Calculations on a surface Y atom (bonded to 5 O, and to O of the adsorbate; 1.2 Å below the adsorbate-free surface's top heavy atom) beside the adsorbed product of the step OH* + CF3COOH → O2CCF3* + H2O on hydroxylated bixbyite Y2O3(111), with 3.1 bridging OH per nm² (coverage 0.52 per nm²) with HSE06 ΔSCF on r2SCAN+rVV10 geometries (remark: its lab check passed, but had no case like this; its calibration, in a metal, may not carry over; the product may have lower forms; less sure for a transition metal in a compound) yield an Y 3d5/2 BE (vs. E_vac of the adsorbate-free surface, one-point calibration to experiment) of 160.71 eV.